Calculated properties

A neutral Fe vacancy (site 1 of 2) in Tl2Fe3S4 [C2/m] (36-atom cell) was studied in r2SCAN+rVV10, where its near-Fermi-level density of states (DOS, window half-width ≈ 0.4 eV) equals 0.442 states/eV per atom, its spin polarisation near the Fermi level equals 9.47 %, its net spin magnetisation per cell equals 39.99 μ_B and its maximum atom-resolved spin moment equals 3.334 μ_B.